gaseous CoCl⁺ (quartet, cation of: cobalt monochloride) was studied in ωB97X-D3(BJ), where its ZPE correction equals 0.031 eV and its harmonic frequency equals 498 cm^-1.